Simulation summary

compound  space group  case  functional  result
MnRb2I5Br  I4mm  -  MS-PBEl  max. atomic spin moment ms 3.368 μB
PuCl3  P63/m  +1.5% biaxial strain in the (0001) plane  GGA-PBEsol  max. atomic spin moment ms 4.737 μB; elastic strain energy 1.726 meV per atom; mean in-plane stress σ∥ (positive = tensile) 0.696 GPa